{"compound": "CH3CH(CH3)OH* → CH3CH(CH2)OH* + H* on Ir(111) already carrying 2.9 × 10¹⁴ CH2CHCH2/cm²", "system": "1.03 nm² of surface per periodic cell", "method": "optB88-vdW//rev-vdW-DF2", "remark": "the same calculation in rev-vdW-DF2 missed its lab check on clean surfaces' barriers; the layer rearranges into a higher form than its reference, and a lower one may exist; any barrier to entering the layer is left out", "ETS relative to the gas-phase reactant [eV]": 0.39}
{"compound": "reaction Ru(tmm)(CO)3* → Ru(CO)3* + tmm* on Ru(10-15) precovered with 2.4 tmm per nm²", "system": "1.69 nm² cell, tmm: trimethylenemethane", "method": "optB88-vdW//rev-vdW-DF2", "remark": "the same calculation in rev-vdW-DF2 missed its lab check on clean surfaces' barriers; the barrier may be far too high, as the path may not begin at the reactant's lowest pose", "ETS relative to the gas-phase reactant [eV]": -2.16}
{"compound": "SiCl4* → SiCl3* + Cl* on Si-terminated C54-TiSi2(111) with preadsorbed C6H6 at 1.7 nm⁻²", "system": "1.82 nm² of surface per periodic cell", "method": "RPBE//rev-vdW-DF2", "ETS relative to the gas-phase reactant [eV]": 1.03}
{"compound": "the reaction N2H4* → NH2NH* + H* on Rh(111) precovered with 2.5 Me-amd per nm²", "system": "1.57 nm² cell, Me-amd: N,N'-dimethylacetamidinate", "method": "RPBE//rev-vdW-DF2", "remark": "any barrier to entering the layer is left out", "ETS relative to the gas-phase reactant [eV]": 0.81}
{"compound": "the reaction CH3F* → CH3* + F* on Al/Ru-terminated RuAl(110)", "method": "RPBE//rev-vdW-DF2", "remark": "the saddle is mainly another motion than the bond's breaking; further bonds break past the saddle", "ETS relative to the gas-phase reactant [eV]": 0.77}
{"compound": "SiH4(ads) → SiH3(ads) + H(ads) on Si-terminated IrSi(011), axes b < a < c, at an F precoverage of 5.7 nm⁻²", "system": "1.57 nm² of surface per periodic cell", "method": "optB88-vdW//rev-vdW-DF2", "remark": "the same calculation in rev-vdW-DF2 missed its lab check on clean surfaces' barriers; the layer has a lower arrangement that the search missed; the saddle has no imaginary mode on a rigid slab; the surface itself rearranges; the layer rearranges into a lower form than its reference", "ETS relative to the gas-phase reactant [eV]": -1.08}
{"compound": "dissociation of adsorbed AlH(CH3)2 into adsorbed AlH(CH3) and CH3 on the Al/Ni-terminated NiAl(110) surface bearing 2.4 cyclopentadienyl (Cp) per nm²", "system": "1.64 nm² of surface per periodic cell", "method": "r2SCAN+rVV10//rev-vdW-DF2", "remark": "the same calculation in rev-vdW-DF2 missed its lab check on clean surfaces' barriers; the search may have missed a lower arrangement of the layer; any barrier to entering the layer is left out", "ETS relative to the gas-phase reactant [eV]": -1.41}
{"compound": "dissociation of adsorbed SiH3N(CH3)2 into adsorbed SiH2N(CH3)2 and adsorbed H on the Si-terminated (111) surface of CoSi2 precovered with 4.0 cyclopentadienyl (Cp) per nm²", "system": "1.49 nm² of surface per periodic cell", "method": "RPBE//rev-vdW-DF2", "remark": "the layer has a lower arrangement that the search missed; the saddle has no imaginary mode on a rigid slab; the layer rearranges into a higher form than its reference, and a lower one may exist", "ETS relative to the gas-phase reactant [eV]": 2.25}
{"compound": "reaction SiH3N(CH3)2* → N(CH3)2* + SiH3* on Ni-terminated δ-Ni2Si(100) (axes b < a < c) precovered with 2.9 PF3 per nm²", "system": "1.05 nm² of surface per periodic cell", "method": "optB88-vdW//rev-vdW-DF2", "remark": "the same calculation in rev-vdW-DF2 missed its lab check on clean surfaces' barriers", "ETS relative to the gas-phase reactant [eV]": -1.21, "ΔEa,app (covered − clean), with gas-phase reference states [eV]": 0.05}
{"compound": "the reaction SiH3CH3* → CH3* + SiH3* on Si-terminated NbSi2(10-12) precovered with 16.9 Nb per nm²", "system": "1.53 nm² cell", "method": "optB88-vdW//rev-vdW-DF2", "remark": "the same calculation in rev-vdW-DF2 missed its lab check on clean surfaces' barriers; the surface itself rearranges; the layer rearranges into a lower form than its reference; the layer is metastable; only an estimate, as no saddle converged", "ETS relative to the gas-phase reactant [eV]": -1.62}
{"compound": "the reaction Mo(CH2CHCHCH2)3* → Mo(CH2CHCHCH2)2(CH2CHCCH2)* + H* on Mo(110) precovered with 11.4 O per nm²", "system": "1.75 nm² cell", "method": "r2SCAN+rVV10//rev-vdW-DF2", "remark": "the same calculation in rev-vdW-DF2 missed its lab check on clean surfaces' barriers; the layer has a lower arrangement that the search missed; the barrier may be far too high, as the path may not begin at the reactant's lowest pose; the layer rearranges into a higher form than its reference, and a lower one may exist; any barrier to entering the layer is left out", "ETS relative to the gas-phase reactant [eV]": -1.03}
{"compound": "reaction Ni(dmap)2* → Ni(CH3N(CH3)CHCH(CH3)O)(dmap)* + H* on Ni/Si-terminated NiSi(111) precovered with 3.9 I per nm²", "system": "1.54 nm² cell, dmap: 1-dimethylamino-2-propoxide", "method": "r2SCAN+rVV10//rev-vdW-DF2", "remark": "the same calculation in rev-vdW-DF2 missed its lab check on clean surfaces' barriers; the barrier may be far too high, as the path may not begin at the reactant's lowest pose; the layer rearranges into a higher form than its reference, and a lower one may exist; any barrier to entering the layer is left out", "ETS relative to the gas-phase reactant [eV]": -1.73}
{"compound": "MoO2Cl2* → MoOCl2* + O* on the Si-terminated Mo3Si(110) surface with 3.7 N(CH3)2/nm² preadsorbed", "system": "1.35 nm² of surface per periodic cell", "method": "RPBE//rev-vdW-DF2", "remark": "the layer rearranges into a higher form than its reference, and a lower one may exist; the search may have missed a lower arrangement of the layer", "ETS relative to the gas-phase reactant [eV]": 1.03, "ΔEa,app (covered − clean), with gas-phase reference states [eV]": 1.45}
{"compound": "the reaction Al(N(CH3)2)3* → Al(N(CH3)2)2* + N(CH3)2* on Al/Sc-terminated Al3Sc(111) precovered with 2.0 (MeCp) per nm²", "system": "2.03 nm² cell", "method": "RPBE//rev-vdW-DF2", "remark": "the surface itself rearranges", "ETS relative to the gas-phase reactant [eV]": 1.48, "ΔEa,app (covered − clean), with gas-phase reference states [eV]": 1.24}
{"compound": "reaction Sc(Me-amd)Cp2* → ScCp2* + Me-amd* on Sc/Si-terminated ScSi(010) (axes c < a < b)", "system": "Me-amd: N,N'-dimethylacetamidinate", "method": "rev-vdW-DF2", "remark": "this method missed its lab check", "ETS relative to the gas-phase reactant [eV]": -1.75}
{"compound": "the reaction WOF4* → WOF3* + F* on Si-terminated tetragonal WSi2(112) precovered with 3.2 N(CH3)2 per nm²", "system": "1.24 nm² cell", "method": "rev-vdW-DF2", "remark": "this method missed its lab check on clean surfaces' barriers; any barrier to entering the layer is left out; DFT didn't follow the whole path", "ETS relative to the gas-phase reactant [eV]": -0.17}
{"compound": "reaction TiCpCl3* → TiCl3* + (Cp)* on Al-terminated Al3Ti(110) precovered with 2.9 CH3CH(CH2)CH3 per nm²", "system": "1.4 nm² of surface per periodic cell", "method": "r2SCAN+rVV10//rev-vdW-DF2", "remark": "the same calculation in rev-vdW-DF2 missed its lab check on clean surfaces' barriers; the barrier may be too high, as the path starts above the reactants' lowest state; the layer rearranges into a higher form than its reference, and a lower one may exist; the search may have missed a lower arrangement of the layer", "ETS relative to the gas-phase reactant [eV]": 0.81}